In experiments on Er (P63/mmc), the ordered moment is 9 μB (hcp, for Er, neutron diffraction). At the PBE+D3 level, Er in P63/mmc (remark: 4f moments left out) shows an Er spin moment of 0.00 Bohr magnetons.